Computed values

When HgAg2SiSTe3 (Cm, No. 8) is calculated with TASK, the hole mass (harmonic mean over directions) is 0.267 m_e.

When Mo3WS6Se2 (Imm2, No. 44) is calculated with r2SCAN+D3(BJ), the hole mass (harmonic mean over directions) is 0.760 m_e.

We ran r2SCAN+D3(BJ) on SeO2Cl2 (Fdd2, No. 43) (at 4 GPa) (remark: doubtful) and found that its hole mass (harmonic mean over directions) is 2.633 m_e.

When LiBiO2 (P4/nmm) is calculated with rev-vdW-DF2, the hole mass (harmonic mean over directions) is 0.281 m_e and the median energy of the optical transitions is 3.475 eV.